Calculated properties

RPBE//rev-vdW-DF2 predicts that NH3* → NH2* + H* on acac-precovered Rh(211) (1.7 acac/nm²) (1.78 nm² cell, acac: acetylacetonate) (remark: the clean surface's cell may differ in width) has a transition-state energy relative to that on the clean surface, both referenced to the gas phase of 0.13 eV.
rev-vdW-DF2 gives the reaction Ru(Me-amd)2(CO)2* → Ru(Me-amd)(CO)2* + Me-amd* on Ru(0001) precovered with 13.2 Al per nm² (1.59 nm² cell, Me-amd: N,N'-dimethylacetamidinate) (remark: this method missed its lab check on clean surfaces' barriers; the surface itself rearranges; the search may have missed a lower arrangement of the layer; the clean surface was searched harder than the layer; DFT didn't follow the whole path; it binds differently on the clean surface) a transition-state energy relative to that on the clean surface, both referenced to the gas phase of 2.86 eV.
optB88-vdW//rev-vdW-DF2 gives the reaction Ir(cod)(Cp)* + O* → Ir(cyclo[CCH2CH2CHCHCH2CH2CH])(Cp)* + OH* on Ir(111) precovered with 7.4 O per nm² (1.61 nm² cell, cod: 1,5-cyclooctadiene) (remark: the same calculation in rev-vdW-DF2 missed its lab check on clean surfaces' barriers; the barrier may be too high, as the path starts above the reactants' lowest state; the clean surface's cell may differ in width) a transition-state energy relative to that on the clean surface, both referenced to the gas phase of 1.06 eV.